Simulation summary

r2SCAN+rVV10 predicts that a Co atom (in C10H8Co; bonded to 10 C, and to Co of the surface) of reacted CoCp2 (split into C10H8Co (on Co) and 2 × H (on Co)) on bare Co(0001) surface (θ = 1.19 nm⁻²) (remark: other products may be lower) has a shortest bond length Co-C of 2.02 Å, a longest bond length Co-C of 2.13 Å, a bond length Co-Co (to the surface) of 2.90 Å and a height above the adsorbate-free surface's top heavy atom of 3.2 Å.
r2SCAN+rVV10 predicts that a Co atom (bonded to 3 C and N, and to Si of the surface) of intact adsorbed Co(CO)3(NO) on bare CoSi2(111), ending in a Si-Co-Si trilayer (coverage 0.91 per nm²) (remark: at best metastable, as a reacted form is lower) has a shortest bond length Co-C of 1.75 Å, a longest bond length Co-C of 1.80 Å, a bond length Co-N of 1.92 Å, a bond length Co-Si (to the surface) of 2.35 Å and a height above the adsorbate-free surface's top heavy atom of 1.9 Å.
r2SCAN+rVV10 predicts that a Co atom (bonded to 7 C, and to 2 Ru of the surface) of intact adsorbed CoCp(CO)2 on bare Ru(0001) surface (θ = 0.99 nm⁻²) (remark: at best metastable, as a reacted form is lower) has a shortest bond length Co-C of 1.89 Å, a longest bond length Co-C of 2.09 Å, a bond length Co-Ru (to the surface) of 2.62 Å and a height above the adsorbate-free surface's top heavy atom of 2.2 Å.
r2SCAN+rVV10 gives a Co atom (bonded to 7 C, and to Rh of the surface) of intact adsorbed CoCp(CO)2 on bare Rh(111) (coverage 1.01 per nm²) (remark: at best metastable, as a reacted form is lower) a shortest bond length Co-C of 1.92 Å, a longest bond length Co-C of 2.16 Å, a bond length Co-Rh (to the surface) of 2.63 Å and a height above the adsorbate-free surface's top heavy atom of 2.2 Å.
r2SCAN+rVV10 gives a Co atom (bonded to 5 C and Co; one of 2 alike) of gaseous dicobalt octacarbonyl (Co2(CO)8) (isolated molecule) a shortest bond length Co-C of 1.78 Å, a longest bond length Co-C of 1.94 Å and a bond length Co-Co of 2.51 Å.
r2SCAN+rVV10 predicts that a Co atom (in C6H5CoO; bonded to 6 C, and to 3 W of the surface) of the adsorbed product of the step CoCp(CO)2 → Co(C5H5)(CO)* + CO* on bare W(110) (coverage 0.88 per nm²) (remark: the product may have lower forms) has a shortest bond length Co-C of 1.92 Å, a longest bond length Co-C of 2.10 Å, a shortest bond length Co-W (to the surface) of 2.45 Å, a longest bond length Co-W (to the surface) of 3.01 Å and a height above the adsorbate-free surface's top heavy atom of 1.9 Å.
r2SCAN+rVV10 gives a Co atom (bonded to 5 C and Co) of intact adsorbed dicobalt hexacarbonyl tert-butylacetylene on RuAl(110) (clean surface) (θ = 1.00 nm⁻²) (remark: at best metastable, as a reacted form is lower) a shortest bond length Co-C of 1.75 Å, a longest bond length Co-C of 1.97 Å, a bond length Co-Co of 2.50 Å and a height above the adsorbate-free surface's top heavy atom of 3.9 Å.